{"compound": "bare anatase TiO2(101)", "system": "etch step HF(g) → F (on 1 Ti) + H (on 1 O) (HF splitting its H-F bond, starting over Ti and O), 1.16 nm² cell", "method": "rev-vdW-DF2//r2SCAN+rVV10", "remark": "not checked against measurements", "activation barrier relative to the adsorbed state [eV]": 0.12, "energy of the transition state relative to the isolated reactants [eV]": -0.45, "reverse activation energy [eV]": 0.59}
{"compound": "β-Si3N4(10-10) surface with 4.5 NH2 groups and 4.5 NH groups per nm²", "system": "etch step (*N)3Si(NH2) + HF(g) → (*N)3SiF + NH3(g) (HF replacing NH2), cell area 1.32 nm²", "method": "rev-vdW-DF2//r2SCAN+rVV10", "remark": "r2SCAN+rVV10 missed its lab check on barriers; a higher saddle may lie on the way; the saddle covers only a later part of the step", "activation barrier relative to the adsorbed reactants [eV]": 1.07, "E(TS) − E(separated reactants) [eV]": 0.22}
{"compound": "clean Ru(0001) surface", "system": "reaction BuPO3H2 → O2P(OH)Bu* + H* (by O-H scission; BuPO3H2 = butylphosphonic acid), surface cell area 1.01 nm²", "method": "r2SCAN+rVV10", "remark": "this method missed its lab check on barriers", "activation energy from the adsorbed state [eV]": 0.26, "apparent barrier (transition state vs. separated reactants) [eV]": -1.52}
{"compound": "H/Si(001)-(2×1) surface", "system": "reaction GeCl2(g) + H* → GeHCl2* (insertion in a surface bond) at a surface Ge atom next to Ge, cell area 2.36 nm²", "method": "HSE06-D3(BJ)//r2SCAN+rVV10", "remark": "not checked against measurements", "energy barrier relative to the adsorbed reactants [eV]": 1.17, "ΔE‡ relative to separated reactants [eV]": 0.40, "reverse activation energy [eV]": 1.69, "overall Ea (max. rise from any state to a later state) [eV]": 1.17}
{"compound": "Hf2Si2O5N2 in the amorphous state", "system": "reaction Si-N + NH3 → Si-NH2 + H-N of one molecule with one Si-N bond, one representative scissile bond of 1.7 Å making angles of 122° and 123° at N, first shells: 2 O and 2 N around the attacked Si, 3 Si around the leaving N", "method": "rev-vdW-DF2 on r2SCAN+rVV10 geometries", "remark": "barely checked against measurements; a learned potential made the glass; other bonds change too; probably about 0.2 eV too low, to judge by coupled cluster on molecules; the search is unsure in glasses with a metal; includes the molecule's move from another atom, where it may react more easily; the attacked bond doesn't fully break; a higher saddle may lie on the way", "E_act with respect to the molecule's most favorable state next to the bond [eV]": 3.54}
{"compound": "(10-14) MgCl2 surface", "system": "ligand transfer Cl* + Sn(acac)2 → acac* + SnCl(acac), which hands acac to a top Mg atom (originally bonded to 5 Cl), 1.56 nm² supercell", "method": "ωB97M-V//r2SCAN+rVV10", "remark": "r2SCAN+rVV10 missed its lab check on barriers; a lower path may exist", "activation barrier relative to the adsorbed state [eV]": 0.65, "energy of the transition state relative to the isolated reactants [eV]": -1.17, "Ea,reverse relative to an intermediate [eV]": 0.40, "Ea,overall (largest rise from any state to a later one, incl. desorption) [eV]": 1.18}
{"compound": "H-terminated 4H-SiC(000-1)", "system": "reaction SiH3(g) + H* → SiH4(g) (abstraction by a radical) at a surface C atom, cell area 0.98 nm²", "method": "HSE06-D3(BJ)//r2SCAN+rVV10 with a ωB97M-V cluster correction", "remark": "r2SCAN+rVV10 missed its lab check on barriers", "energy barrier relative to the adsorbed reactants [eV]": 0.66, "ΔE‡ relative to separated reactants [eV]": 0.44, "reverse activation energy relative to the adsorbed products [eV]": 0.22, "overall ΔE‡ including the desorption step (greatest rise from any state to any that follows it) [eV]": 0.66}
{"compound": "Si(100)-(2×1), with one NH2 and one H on each dimer, and every NH2 on the same side of the row", "system": "reaction N-H* + SiH(NMe2)3 → N-SiH(NMe2)2* + HNMe2 (first ligand exchange), 1.18 nm² cell", "method": "HSE06-D3(BJ)//r2SCAN+rVV10 with a ωB97M-V cluster correction", "remark": "r2SCAN+rVV10 missed its lab check on barriers", "energy barrier relative to the adsorbed reactants [eV]": 1.32, "ΔE‡ relative to separated reactants [eV]": 0.66, "reverse activation energy relative to the adsorbed products [eV]": 1.51, "overall ΔE‡ including the desorption step (greatest rise from any state to any that follows it) [eV]": 1.32}
{"compound": "bare Mo(110)", "system": "reaction PhCOOH → C7H5O2* + H* (by O-H scission; PhCOOH = benzoic acid), 1.12 nm² cell", "method": "rev-vdW-DF2//r2SCAN+rVV10", "remark": "r2SCAN+rVV10 missed its lab check on barriers", "activation energy from the adsorbed state [eV]": 0.61, "apparent barrier (transition state vs. separated reactants) [eV]": -3.17}
{"compound": "clean (100)-oriented TiN surface", "system": "reaction [C4H9O3P]H* + MoCl5 → [C4H9O3P]MoCl4* + HCl at a full inhibitor layer of butylphosphonic acid (bound by BuPO3H2 → PC4H10O3* + ½ H2; 5.6 per nm²), surface cell area 1.78 nm²", "method": "r2SCAN+rVV10", "remark": "not checked against measurements; from a constrained structure, not a true saddle; the adsorbed precursor is ionized, so this holds only at about one per cell", "activation energy from the adsorbed state [eV]": 6.14}
{"compound": "non-crystalline SiO2 with 4.1 surface OH groups per square nanometer", "system": "reaction O-H* + MoCl5 → O-MoCl4* + HCl at a full inhibitor layer of tris(dimethylamino)(methyl)silane (bound by SiMe(NMe2)3 + H* → SiC5H15N2* + C2H7N; 1.4 per nm²), surface cell area 1.45 nm²", "method": "HSE06-D3(BJ)//r2SCAN+rVV10", "remark": "not checked against measurements; from a constrained structure, not a true saddle; its electronic state is in doubt; one patch of a glass that a learned potential made; the adsorbed precursor is ionized, so this holds only at about one per cell; the slab has a lower form", "activation energy from the adsorbed state [eV]": 0.62}
{"compound": "H-covered Si(001)-2×1, with one P atom as the first atom's partner in its dimer", "system": "reaction H* + H* → H2(g) (recombinative desorption) at neighbouring atoms of two dimers in one row (Si-H and Si-H), no H on P, 2.36 nm² cell", "method": "rev-vdW-DF2//r2SCAN+rVV10", "remark": "r2SCAN+rVV10 missed its lab check on barriers", "energy barrier [eV]": 2.09, "reverse activation energy from the adsorbed products [eV]": -0.09, "Ea,overall incl. desorption (largest energy increase from any state to a later one) [eV]": 2.25}